Calculated properties

formula & symmetry & functional & remark & enthalpy of mixing ΔH$_{mix}$ from the C2 end members GeO$_2$ and SiO$_2$ [meV/atom] \\
\hline
triclinic Si$_3$GeO$_8$ & #1 & r2SCAN+D3(BJ)-ATM & doubtful: it includes the strain energy of another functional's geometry & 5.398 \\